Computed values

Task: estimate the r2SCAN+rVV10 and r2SCAN result for PtGeSeS₂ (No. 12).
Answer: wavenumber ν̃ of the most intense IR line 353 1/cm, intensity of the strongest IR band 215 km/mol, infrared intensity sum 647 km/mol and frequency of the highest polar LO mode 415 1/cm

Q: What does r2SCAN+rVV10 and HSE06 give for C12H14CuN4O5 (C2)?
A: The wavenumber ν̃ of the most intense IR line is 3359 1/cm, the intensity of the strongest IR band is 3178 km/mol, the infrared intensity sum is 16119 km/mol and the frequency of the highest polar LO mode is 3589 1/cm.

Task: estimate the r2SCAN+rVV10 and r2SCAN result for RbPb2Br5 (I4/mcm).
Answer: wavenumber ν̃ of the most intense IR line 36 1/cm, intensity of the strongest IR band 342 km/mol, infrared intensity sum 953 km/mol and frequency of the highest polar LO mode 153 1/cm

Q: What does DFT-r2SCAN give for BiMgO(PO4) (P21/c)?
A: The wavenumber ν̃ of the most intense IR line is 1033 1/cm, the intensity of the strongest IR band is 746 km/mol, the infrared intensity sum is 6254 km/mol and the frequency of the highest polar LO mode is 1130 1/cm.

Q: What does r2SCAN+rVV10 and r2SCAN give for Cd₃MgTe₄ (No. 215)?
A: The wavenumber ν̃ of the most intense IR line is 252 1/cm, the intensity of the strongest IR band is 541 km/mol, the infrared intensity sum is 1222 km/mol and the frequency of the highest polar LO mode is 263 1/cm.

Task: estimate the DFT-r2SCAN result for Zr₂BaO₅ (No. 12).
Answer: wavenumber ν̃ of the most intense IR line 216 1/cm, intensity of the strongest IR band 1097 km/mol, infrared intensity sum 9455 km/mol and frequency of the highest polar LO mode 803 1/cm

Q: What does DFT-r2SCAN give for quartz-type boron phosphate?
A: The wavenumber ν̃ of the most intense IR line is 1067 1/cm, the intensity of the strongest IR band is 1750 km/mol, the infrared intensity sum is 6504 km/mol and the frequency of the highest polar LO mode is 1305 1/cm.

Q: What does DFT-r2SCAN give for NbInMg₂O₆ (No. 146)?
A: The wavenumber ν̃ of the most intense IR line is 456 1/cm, the intensity of the strongest IR band is 2082 km/mol, the infrared intensity sum is 9813 km/mol and the frequency of the highest polar LO mode is 771 1/cm.

Task: estimate the PBEsol+U result for triclinic copper tungstate (No. 2).
Answer: wavenumber ν̃ of the most intense IR line 734 1/cm, intensity of the strongest IR band 1285 km/mol, infrared intensity sum 6356 km/mol and frequency of the highest polar LO mode 924 1/cm

Q: What does r2SCAN+rVV10 and r2SCAN give for Sr2AlSbTe5 (Cmc21)?
A: The wavenumber ν̃ of the most intense IR line is 60 1/cm, the intensity of the strongest IR band is 349 km/mol, the infrared intensity sum is 2690 km/mol and the frequency of the highest polar LO mode is 354 1/cm.

Task: estimate the DFT-r2SCAN result for clinopyroxene ZnCaGe₂O₆ (No. 15).
Answer: wavenumber ν̃ of the most intense IR line 319 1/cm, intensity of the strongest IR band 1133 km/mol, infrared intensity sum 5916 km/mol and frequency of the highest polar LO mode 872 1/cm

Task: estimate the r2SCAN+rVV10 and r2SCAN result for ZnRb₂P₂Se₆ (No. 2).
Answer: wavenumber ν̃ of the most intense IR line 435 1/cm, intensity of the strongest IR band 362 km/mol, infrared intensity sum 1431 km/mol and frequency of the highest polar LO mode 496 1/cm

Q: What does r2SCAN+rVV10 and r2SCAN give for CsDyCdTe3 (Cmcm)?
A: The wavenumber ν̃ of the most intense IR line is 96 1/cm, the intensity of the strongest IR band is 258 km/mol, the infrared intensity sum is 732 km/mol and the frequency of the highest polar LO mode is 174 1/cm.

Q: What does DFT-r2SCAN give for Zn(OH)2 (P212121)?
A: The wavenumber ν̃ of the most intense IR line is 3311 1/cm, the intensity of the strongest IR band is 1207 km/mol, the infrared intensity sum is 4222 km/mol and the frequency of the highest polar LO mode is 3417 1/cm.

Task: estimate the DFT-r2SCAN result for wurtzite-stannite HgCu₂SiSe₄.
Answer: wavenumber ν̃ of the most intense IR line 379 1/cm, intensity of the strongest IR band 418 km/mol, infrared intensity sum 1519 km/mol and frequency of the highest polar LO mode 417 1/cm

Task: estimate the r2SCAN+rVV10 and r2SCAN result for matlockite-type calcium hydride bromide.
Answer: wavenumber ν̃ of the most intense IR line 832 1/cm, intensity of the strongest IR band 1957 km/mol, infrared intensity sum 3031 km/mol and frequency of the highest polar LO mode 1136 1/cm

Q: What does r2SCAN and HSE06 give for GaCu₂GdSr₂O₇ (No. 46)?
A: The wavenumber ν̃ of the most intense IR line is 346 1/cm, the intensity of the strongest IR band is 809 km/mol, the infrared intensity sum is 8049 km/mol and the frequency of the highest polar LO mode is 714 1/cm.

Task: estimate the r2SCAN+U and HSE06 result for NiSb₂F₈ (No. 15).
Answer: wavenumber ν̃ of the most intense IR line 268 1/cm, intensity of the strongest IR band 501 km/mol, infrared intensity sum 2905 km/mol and frequency of the highest polar LO mode 643 1/cm

Q: What does DFT-r2SCAN give for Zn3BeS4 (I-42m)?
A: The wavenumber ν̃ of the most intense IR line is 498 1/cm, the intensity of the strongest IR band is 1084 km/mol, the infrared intensity sum is 2887 km/mol and the frequency of the highest polar LO mode is 551 1/cm.

Task: estimate the r2SCAN+rVV10 and r2SCAN result for TiAg₂Cs₂S₄ (No. 132).
Answer: wavenumber ν̃ of the most intense IR line 409 1/cm, intensity of the strongest IR band 828 km/mol, infrared intensity sum 1513 km/mol and frequency of the highest polar LO mode 431 1/cm

Task: estimate the r2SCAN+U and HSE06 result for NiSn₃P₄O₁₆ (No. 6).
Answer: wavenumber ν̃ of the most intense IR line 1065 1/cm, intensity of the strongest IR band 2124 km/mol, infrared intensity sum 18250 km/mol and frequency of the highest polar LO mode 1280 1/cm

Task: estimate the DFT-r2SCAN result for Ga2Si2O7 (P21/c).
Answer: wavenumber ν̃ of the most intense IR line 836 1/cm, intensity of the strongest IR band 1799 km/mol, infrared intensity sum 8270 km/mol and frequency of the highest polar LO mode 1237 1/cm

Task: estimate the r2SCAN+U and HSE06 result for CoLi₈O₆ (No. 185).
Answer: wavenumber ν̃ of the most intense IR line 509 1/cm, intensity of the strongest IR band 1145 km/mol, infrared intensity sum 7161 km/mol and frequency of the highest polar LO mode 762 1/cm

Q: What does r2SCAN+rVV10 and HSE06 give for Ba2BiFeS5 (Pnma)?
A: The wavenumber ν̃ of the most intense IR line is 283 1/cm, the intensity of the strongest IR band is 347 km/mol, the infrared intensity sum is 3317 km/mol and the frequency of the highest polar LO mode is 403 1/cm.

Task: estimate the r2SCAN+U and HSE06 result for cesium manganate (No. 62).
Answer: wavenumber ν̃ of the most intense IR line 848 1/cm, intensity of the strongest IR band 770 km/mol, infrared intensity sum 2349 km/mol and frequency of the highest polar LO mode 941 1/cm

Q: What does DFT-r2SCAN give for CsZn₂BO₃Cl₂ (No. 155)?
A: The wavenumber ν̃ of the most intense IR line is 1256 1/cm, the intensity of the strongest IR band is 2802 km/mol, the infrared intensity sum is 4168 km/mol and the frequency of the highest polar LO mode is 1313 1/cm.

Task: estimate the DFT-r2SCAN result for Ti₂Sm₂O₅S₂ (No. 139).
Answer: wavenumber ν̃ of the most intense IR line 215 1/cm, intensity of the strongest IR band 6797 km/mol, infrared intensity sum 20216 km/mol and frequency of the highest polar LO mode 1026 1/cm

Task: estimate the r2SCAN+U and HSE06 result for HfMnCa₂O₆ (No. 14).
Answer: wavenumber ν̃ of the most intense IR line 550 1/cm, intensity of the strongest IR band 1585 km/mol, infrared intensity sum 12767 km/mol and frequency of the highest polar LO mode 766 1/cm

Task: estimate the r2SCAN and HSE06 result for CuCaSrO₃ (No. 12).
Answer: wavenumber ν̃ of the most intense IR line 599 1/cm, intensity of the strongest IR band 528 km/mol, infrared intensity sum 3430 km/mol and frequency of the highest polar LO mode 675 1/cm

Q: What does DFT-r2SCAN give for AgScSe₂O₈ (No. 12)?
A: The wavenumber ν̃ of the most intense IR line is 786 1/cm, the intensity of the strongest IR band is 2011 km/mol, the infrared intensity sum is 8041 km/mol and the frequency of the highest polar LO mode is 964 1/cm.

Q: What does r2SCAN+U+rVV10 and HSE06 give for CdI2-type vanadium(II) chloride (No. 164)?
A: The wavenumber ν̃ of the most intense IR line is 275 1/cm, the intensity of the strongest IR band is 262 km/mol, the infrared intensity sum is 299 km/mol and the frequency of the highest polar LO mode is 329 1/cm.

Q: What does DFT-r2SCAN give for tetragonal ruthenium sesquisilicide?
A: The wavenumber ν̃ of the most intense IR line is 454 1/cm, the intensity of the strongest IR band is 1609 km/mol, the infrared intensity sum is 7463 km/mol and the frequency of the highest polar LO mode is 527 1/cm.